crystal & case & method & remark & result \\
\hline
HBr adsorbed on bare TiN(100) & coverage 0.86 per nm², reacted: split into Br (on Ti) and H (on Ti), 1 Br-H bond opened & vdW-DF2 & the same calculation in r2SCAN+rVV10 missed its lab check; other products may be lower & ΔE$_{ads}$, reactive, from the gas phase (exothermic < 0) -1.78 eV \\
gas-phase reaction TaF4(NH2) → TaF4 + NH2 & - & a collision-limit estimate on PBE0-D3(BJ) & not checked against measurements & log10 of the upper limit to the high-pressure-limit rate constant (s⁻¹) at 200 °C -25.3; log10 of the upper limit to the high-pressure-limit rate constant (s⁻¹) at 300 °C -17.7; log10 of the upper limit to the high-pressure-limit rate constant (s⁻¹) at 400 °C -12.3 \\
amorphous Ga-Zn oxide (Ga:Zn = 1:2) & O atom (bonded to 1 Ga and 3 Zn; 2.92 Å from the defect) at interstitial H (charge -1; as H on metal; nearest metals Zn at 1.6 Å, Zn at 1.6 Å, Zn at 2.6 Å, Zn at 2.8 Å and Zn at 3.5 Å) & HSE06 on r2SCAN geometries & such values missed their lab check; a learned potential made the glass; usually not the lowest form at this charge; includes a lasting rearrangement of the glass; the sign means little, as η is near 1 & ¹⁷O quadrupole coupling constant (C_Q) -2.86 MHz \\
S at the Ir(111)/TaN(0001) coincidence interface with Ta-terminated WC-type TaN & solute at the most compressed of the Ir sites, 1.02 nm² of interface per solute, matching 16:13 surface unit cells, rotated 13.9°, TaN at 2.7% and 2.7% strain & r²SCAN & not checked against measurements; an idealized interface, with no sites tried inside the TaN & energy of the segregated solute minus that of the solute on a substitutional site in bulk Ir -0.42 eV \\
gas-phase dissociation Zr(CH2tBu)Cl3⁻ → Zr(CH2tBu)Cl2⁻ + Cl & - & ωB97M-V//ωB97X-D3(BJ) & not checked against measurements; a ground state's spin is unsure & energy of dissociation at 0 K 5.28 eV \\
otherwise H-passivated (110) surface of Si & band of the Si-Cl stretch of Cl bonded to Si (one mode per cell) at the reacting site after the step SiH2Cl2(g) → SiH2Cl* + Cl* (at two bonded surface atoms (bare Ge and bare Ge)), 1.3 nm² surface cell & r2SCAN+rVV10 & not checked against measurements; this method's intensities are noisy on Si and Ge, and weak ones by twofold or more; the product may have lower forms & surface-normal component of the infrared intensity per cell 27 km/mol \\
amorphous InGaZnO_x (In/Ga/Zn molar ratio 2/1/1) & Zn atom (bonded to 4 O; 2.01 Å from the defect) at an O vacancy (charge +2; the missing O was bonded to 2 Ga and 1 Zn; nearest metals Zn at 2.0 Å, Ga at 2.2 Å, Ga at 2.3 Å, Ga at 2.5 Å and Ga at 3.3 Å) & r²SCAN & not checked against measurements; a learned potential made the glass; without the cell's charged background, about 0.2 eV higher per unit of positive charge; with the core hole its sign may differ & ΔE$_{B}$(Zn 1s, initial state) with respect to the pristine-film Zn average 0.63 eV; Zn 1s binding energy shift in the initial-state approximation, relative to the same atom without the defect 0.48 eV \\
the gas-phase reaction ZrBr2 → ZrBr + Br & - & PBE0-D3(BJ) & not checked against measurements; a ground state's spin is unsure; spin-orbit coupling is treated only roughly & enthalpy of bond dissociation at 298 K 446.2 kJ mol⁻¹; reaction entropy change at 298 K, 1 bar 109 J/(mol K) \\